DFT results

A N dopant on an O site in K2CdO2 (space group Pbcn) was studied in r2SCAN with HSE06 band edges, where its photoluminescence linewidth at 300 K for recombination of a valence-band hole with the defect in charge state -1 equals 0.48 eV.
Ta migration by the interstitial mechanism in BN (zinc-blende, charge +2, unpaired electrons: 1) was studied in RPA+ on HSE06's orbitals (remark: this method missed its lab check), where its migration energy for three-dimensional diffusion equals 2.36 eV.
Within HSE06, stannite CZGS (110) (space group I-42m) (terminated by a half layer of Cu2S2, with ZnGeS2 beneath, from the bulk band edges) is found to have an electron affinity of 4.52 eV.
YHg2 (0001) (space group P6/mmm) (Y-terminated, with 2 Hg beneath and, on the other side, terminated by 2 Hg, with Y beneath) was studied in r2SCAN, where its surface energy averaged over both terminations equals 1.01 J/m^2 and its isotropic part of the mean tensile surface stress equals -0.1 N/m.
Within r2SCAN with HSE06 band edges, a Cl dopant on an O site in holmium orthotantalate (space group C2/c) (Wyckoff position 8f (0.16, 0.29, 0.66)) (remark: further charges may be stable; 4f levels left out) is found to have a charge-state transition level (0/+1) referenced to the VBM of 4.23 eV and a charge-state transition level (0/+1) under the CBM of 1.49 eV.
Within r2SCAN with HSE06 band edges, a C dopant on an Al site in iron trialuminide (space group P4_2/mnm) (4c (0, 0.5, 0)) is found to have a charge-state transition level (0/+1) referenced to the VBM of 0.65 eV and a charge-state transition level (0/+1) under the CBM of 0.01 eV.
HfNb5C4 (20-1) (space group C2/m) (terminated by a half layer of Nb, with Nb and 2 C beneath) was studied in r2SCAN, where its mean in-plane tensile surface stress equals 2.5 N/m.
Within r2SCAN+U, the (110) surface of KNiPO4·H2O (space group Pmn21) (ending in H (out of KH) over O, H, O, K (out of KH) and Ni) is found to have a surface formation energy of 0.60 J/m^2.